DFT results

* MnB2 [P6/mmm]: r2SCAN (remark: not the ground state) total magnetic moment per atom 0.97 Bohr magnetons per atom; vs experiment: saturation moment per atom = 0.19 μB (per Mn atom, corrected for Mn3B4 impurity)
* U2SOTe2 [P21/m], 2 + 2 superlattice: PBEsol crystal density 9.831 g/cm3, mean distance to the closest neighbouring atom 2.665 Å, lattice parameter along the a axis 7.816 Å, unit cell dimension b 3.953 Å, lattice parameter c 8.559 Å, conventional unit-cell parameter β 95.38 degrees
* FeMoCoPt [P4/nmm], 1 + 1 superlattice: LAK total magnetic moment per atom 1.21 Bohr magnetons per atom
* ordered Hf0.5Ti0.5S2 [P-3m1], 1 + 1 superlattice: TM computed energy gap 0.43 eV
* HfV2MoN2 [Imm2]: LDA (remark: doubtful: it includes the strain energy of another functional's geometry) E_form -1.18 eV per atom
* SrAuSn2 [Cmcm]: r2SCAN average DOS within approximately ±0.4 eV of the Fermi level 0.314 states/eV per atom
* Hf2C [P-3m1]: SOGGA average volume per atom 16.0 A^3/atom
* Cd4SSeTe2 [I-4]: HSE06 average volume per atom 31.0 A^3/atom
* Cr3N [P6322]: r2SCAN E_form -0.05 eV per atom
* Tl2K2SeS [P21/c], 2 + 2 superlattice: PET-OMat-S (machine-learned potential) E_form -0.75 eV per atom
* Mg2Ga2S5, nanosheet, two layers, parallel, S over S: HSE06+D3 computed energy gap 2.49 eV
* WFePt2 [P4/mmm]: EAM (force field) average volume per atom 14.7 A^3/atom
* ordered ZrTe0.5Se0.5 [Pmc21]: r2SCAN computed energy gap 0.00 eV
* ScNi4Au [F-43m]: LDA (VWN) average DOS within approximately ±0.4 eV of the Fermi level 1.158 states/eV per atom
* MnFe3Co3Pt [Pmm2], 1 + 1 superlattice: PBEsol total magnetic moment per atom 1.94 Bohr magnetons per atom
* TiNb [Pmmn]: r2SCAN computed energy gap 0.00 eV
* D023 ZrAl3 [I4/mmm]: r2SCAN lattice parameter along the a axis 3.998 Å, lattice parameter c 17.22 Å, crystal density 4.156 g/cm3, mean distance to the closest neighbouring atom 2.828 Å, average nearest-neighbor distance around Zr (CN = 12) 2.902 Å; vs experiment: a = 4.02, c = 17.32 Å (DO23), density = 4.098 g/cm³ (X-ray density)
* AmI3 [P63/m]: v2-sregTM highest spin moment of any atom 6.278 μ_B
* ZnCdC2N4 [P-3m1], 3 + 3 superlattice: r2SCAN median energy of optical excitations 7.382 eV
* InAl2PSb2 [Imm2]: r2SCAN average volume per atom 27.9 A^3/atom
* Hf2Ni3CuGa2 [P3m1]: PBEsol average volume per atom 14.2 A^3/atom
* ZnGaPO [Pmc21]: revTPSS computed energy gap 0.00 eV
* LaAuIn3 [I4mm]: PBEsol elastic constant C33 103.5 GPa, elastic constant C44 33.25 GPa, Poisson's ratio (Hill) 0.339, aggregate compressional wave velocity VP 3.458 km s⁻¹, shear sound speed (polycrystalline) 1.705 km s⁻¹, θD^el 195.6 K
* MnFeCo2Ge2 [P21/c], 2 + 2 superlattice: r2SCAN average DOS within approximately ±0.4 eV of the Fermi level 0.534 states/eV per atom, spin polarization near EF -33.21 %, highest spin moment of any atom 3.567 μ_B